| formula | space group | case | method | result |
|---|---|---|---|---|
| C15 TiCo2 | - | Nb substituting for Co, substituted fraction x = 1/16 | r²SCAN | lattice parameter along the a axis 6.656 angstrom; ⟨d⟩ from the doped site to its 6 NNs 2.385 angstrom; ΔV/V (per-atom volumes) 3.572 % |
| La2Rh3AuGa4 | P-4m2 | neutral O interstitial, 30-atom cell | GGA-PBEsol | mean density of states in a window of roughly ±0.4 eV centred on EF 0.616 states/eV per atom |
| tetragonal CsAgCl2 | - | (100) surface, 9.9 Å thick | LDA | ionization potential 5.58 eV |
| hexagonal La3Pd2NiSn3 | P-62m | - | SevenNet-0 (machine-learned potential) | formation enthalpy -0.89 eV atom⁻¹ |